According to r²SCAN, La2Co2SiGeP2 [#11] (FM state) has a calculated band-gap energy of 0.00 eV.